Calculated properties

We ran PET-MAD-S 1.6 (machine-learned potential) on NaIrS2 (space group R3m, #160) and found that its formation energy is -0.8 eV/atom.
When CuIn2 (space group Fm-3m, #225) is calculated with GGA-PBEsol, the formation energy is 0.0 eV/atom.
We ran HSE06 on Pb7Si3 (space group R3m) and found that its volume is 34 Å³/atom.
When CsAlTe2 (space group C2/c, #15) is calculated with r²SCAN, the volume is 42 Å³/atom.
When dicalcium cuprate (Ca2CuO3) (space group Immm, #71) (under uniaxial strain of +1.5% in the [001] direction, other dimensions fixed) is calculated with PBEsol+DMFT, the largest lasting moment of a d shell in the paramagnet is 0.761 μB and the largest instantaneous moment of a d shell is 0.909 μB.
We ran HSE06 on ScAgCd2 (space group Fm-3m, #225) and found that its elastic constant C44 is 58.60 GPa and its Poisson's ratio (Hill average) is 0.342.
When Na2LiRhH6 (space group P-3m1, #164) (under biaxial strain of -1.6% in the (0001) plane) is calculated with RS-DDH, the calculated smallest direct gap is 5.486 eV.
We ran GGA-PBEsol on BaPt3 (space group R-3m, #166) and found that its phonon-limited resistivity at 300 K is 15 μΩ cm.